## Mg diffusion along the Σ19 (331)[1-10] symmetric tilt grain boundary in fcc Al
r2SCAN meta-GGA results
remark: this method missed its lab check
ΔE for moving the solute from its most stable bulk Al site to the segregation site (negative = downhill): -0.27 eV